crystal & case & method & remark & energy of the crystal that it was cut from relative to the bulk monoclinic (P21/c) phase [meV per cation] \\
\hline
a free-standing (101) film of 8 cation layers cut from polar orthorhombic (Pca21) ZrO2 & polar axis c, bare & r²SCAN+rVV10 & not checked against measurements & 34.8 \\
freestanding (110)-oriented tetragonal HfO$_{2}$ (P42/nmc) thin film with a thickness of 8 cation layers & orientation given in the axes of a 3.6 × 3.6 × 5.2 Å cell, both faces clean & HSE06 on r²SCAN+rVV10 geometries & not checked against measurements & 154.7 \\